Calculated properties

r2SCAN+D3(BJ) run on trigonal S5TaTe3W3 (P3m1, trigonal), -1.5% biaxial strain in the (0001) plane finished: lattice constant a = 3.289 Å, c-axis lattice parameter = 26.07 Å, D_calc = 8.672 g/cc, mean nearest-neighbour (NN) spacing = 2.496 Å, smallest first-neighbour distance of tantalum = 2.455 Å, d_max from Ta to its first coordination shell = 2.462 Å